Simulation summary

We ran r²SCAN with half a core hole on an O atom (neighbours Ga at 1.95 Å (which has 5 O), Ga at 1.97 Å (5 O), Ga at 2.09 Å (5 O), Zn at 2.21 Å (5 O)) in amorphous Ga-Zn oxide (Ga:Zn = 5:1) (defect-free, quenched sample 1, 1 eV broadening, energy scale calibrated to ZnO's measured peak) (remark: not checked against measurements; a learned potential made the glass) and found that its O K-edge σ_abs at peak 1 of 3 is 1.13 Mb, its O K-edge XAS peak cross-section (peak 2 of 3) is 0.97 Mb and its O K-edge XANES peak cross-section (peak 3 of 3) is 0.95 Mb. We ran harmonic transition-state theory on RPBE//rev-vdW-DF2 on Al(CH₃)₃(ads) → Al(CH₃)₂(ads) + CH₃(ads) on F-covered Ru(0001), initial F coverage 11.8 atoms nm⁻² (in-plane cell area 1.02 nm²) (remark: any barrier to entering the layer is left out; no saddle, as the path falls straight to the products; may be too fast, as any rise to the separated fragments isn't counted) and found that its log10 of the reactive sticking coefficient at 300 °C, neglecting site blocking by the layer is -10.7. When H interstitial in amorphous In-Ga-Sn-O (In:Ga:Sn = 1:1:1) is calculated with HISS (remark: a learned potential made the glass; not checked against measurements), the σ_sites of the minimum single-hop proton hopping barrier to another O, q = +1 is 0.42 eV. We ran HSE06 on a bromine-for-fluorine substitution in orthorhombic YF₃ in Pnma, no. 62 (4c site, nearest neighbors 3 Y + 8 F, mean bond length 2.63 Å, elemental reservoirs with Δμ = 0) (remark: not checked against measurements) and found that its defect formation energy ΔHD,q (q = -2, EF = EV) is 24.23 eV, its defect formation energy ΔHD,q (q = -3, EF = EV) is 33.72 eV and its defect formation energy ΔHD,q (q = -4, EF = EV) is 43.46 eV. When Ca-Hf co-doped h-BN-like AlN (8.33% Ca, 8.33% Hf of cation sites), constrained to be planar (on a wurtzite-phase (0001) template at +3% epitaxial strain, single quasirandom Al₄₀Ca₄Hf₄N₄₈ supercell) is calculated with LDA (remark: not checked against measurements), the total energy relative to the wurtzite-structure film is 139.6 meV per formula unit. When the product complex of the gas-phase silylation NbBr5 + Si2Cl6 → Nb(SiCl3)Br4 + SiBrCl3 (singlet) is calculated with ωB97X-D3(BJ), the separation of the silicon and bromine atoms between which the reaction forms a bond is 2.19 Å and the MBO of the Si–Br bond that forms in the reaction is 1.18. When cobalt at an interstitial site in α-Al₂O₃ (charge +1, spin 1, about S6 symmetry, nucleus: O with 4 Al at 1.88 to 2.03 Å and 1 Co at 2.05 Å, 2.05 Å from the atom with the most spin, mean of 6 alike) is calculated with HSE06, the Np↑ − Np↓ in the atom's PAW sphere is 0.023 electrons. We ran harmonic transition-state theory on r²SCAN+rVV10//rev-vdW-DF2 on dissociation of adsorbed MoO₂Cl₂ into MoO₂Cl* and Cl* on Si-terminated MoSi₂(112) (tetragonal phase) bearing 4.0 N(CH₃)₂ per nm² (in-plane cell area 1.24 nm²) (remark: the same calculation in rev-vdW-DF2 missed its lab check on clean surfaces' barriers; the saddle has no imaginary mode on a rigid slab; the surface itself rearranges; any barrier to entering the layer is left out; may be too fast, as any rise to the separated fragments isn't counted) and found that its log10 of the reactive sticking coefficient at 300 °C, neglecting site blocking by the layer is 0.0. We ran B3LYP-D4/C-PCM on Si-O bond breaking by H2O in the water-solvated Si(OSiH₃)(OH)₂-OSiH₃ cluster model of SiO₂ (neat H₂O, associative path, 4 added explicit H₂O) (remark: this method missed its lab check) and found that its rise in G at 25 °C evaluated between the same two points as the ωB97M-V barrier is 87.9 kJ/mol. We ran RPBE//rev-vdW-DF2 on Al(CH₃)₂Cl* → Al(CH₃)Cl* + CH₃* on the (110) face of IrAl, Al/Ir-terminated, with 7.8 CH₃ nm⁻² preadsorbed (in-plane cell area 1.02 nm²) (remark: the barrier may be too high, as the path starts above the reactants' lowest state; a structure isn't fully relaxed; the reactant is unbound in this method, so this means little) and found that its barrier height from the adsorbed reactant to the transition state is 3.24 eV. When a lead-for-aluminum substitution in ordered In₀.₅Al₀.₅P in P4̄m2, no. 115 is calculated with HSE06 (remark: spin-orbit coupling matters here, and is left out; this method missed its lab check), the charge-state transition level (+/0) referenced to the VBM is 1.46 eV, the charge-state transition level (+/0) under the CBM is 0.81 eV, the charge-state transition level (0/-) referenced to the VBM is 1.80 eV and the charge-state transition level (0/-) under the CBM is 0.46 eV. We ran PBEsol on r²SCAN+rVV10 geometries on an unsupported (101̄1)-oriented slab of 6 cation layers from the P-3m1 hexagonal polymorph of La₂O₃ (indexed using lattice parameters 3.9, 3.9 and 6.1 Å, 2×1 simulation cell, 3 H₂O per 55 Å² added to each of the two surfaces) (remark: not checked against measurements; sensitive to the arrangement of H) and found that its vacuum-level difference ΔE_vac between the two sides (absolute value) is 0.00 eV.